DFT results

TaCr2 (P63/mmc), r2SCAN structure by DFT-PBEsol -> ρλ along the a axis at constant λ 15.8 ×10⁻¹⁶ Ω m², c-axis ρ₀λ figure of merit in the constant-mean-free-path approximation 10.5 ×10⁻¹⁶ Ω m², product of bulk resistivity and electron mean free path ρ0λ (constant λ, conductivity averaged over directions) 13.5 ×10⁻¹⁶ Ω m²